DFT results

| compound | space group | case | method | remark | result | measured |
|---|---|---|---|---|---|---|
| niobium nickel silicide NbNiSi | F-43m, #216 | - | r²SCAN | - | density of electronic states g(E) within roughly 0.2 eV on either side of the Fermi level 0.884 states/eV per atom; average electron speed at the Fermi level 3.266 10⁵ m/s; arithmetic mean of the Voigt and Reuss shear moduli 78.74 GPa; polycrystalline Young's modulus (Hill) 207.4 GPa; elastic stiffness constant C11 285.7 GPa; elastic stiffness constant C12 141.0 GPa | - |
| Zn3PAs | Cmme, #67 | under 4 GPa pressure | optB88-vdW | - | density of electronic states g(E) within roughly 0.2 eV on either side of the Fermi level 0.178 states/eV per atom | - |
| AgNiSn2 | P-3m1 | - | GGA-PBEsol | - | density of electronic states g(E) within roughly 0.2 eV on either side of the Fermi level 0.449 states/eV per atom; average electron speed at the Fermi level 7.467 10⁵ m/s | - |
| SnSSe | P63mc, #186 | in the MoSSe lattice | PBE+D3(BJ) | doubtful | density of electronic states g(E) within roughly 0.2 eV on either side of the Fermi level 0.525 states/eV per atom | - |
| ThSb2 | P4/nmm | - | BLYP | - | density of electronic states g(E) within roughly 0.2 eV on either side of the Fermi level 0.422 states/eV per atom | - |
| Co3PtNiSi5 | P4mm | - | GGA-PBE | - | density of electronic states g(E) within roughly 0.2 eV on either side of the Fermi level 0.637 states/eV per atom; spin polarization near EF -45.76 %; highest spin magnetic moment among all atomic sites 0.629 μB | - |
| HfSi3C2Ge2 | P3m1, #156 | - | r²SCAN | - | density of electronic states g(E) within roughly 0.2 eV on either side of the Fermi level 0.316 states/eV per atom | - |
| fcc Cu | - | - | GGA-PBEsol | - | density of electronic states g(E) within roughly 0.2 eV on either side of the Fermi level 0.296 states/eV per atom; average electron speed at the Fermi level 10.96 10⁵ m/s; arithmetic mean of the Voigt and Reuss shear moduli 58.58 GPa; polycrystalline Young's modulus (Hill) 157.1 GPa; elastic stiffness constant C11 204.4 GPa; elastic stiffness constant C12 144.6 GPa | shear modulus = 48.3 GPa (293 K, 99.9% purity), Young's modulus = 130 GPa (soft), C11 = 168 GPa (fcc, single crystal), C12 = 121.4 GPa (fcc) |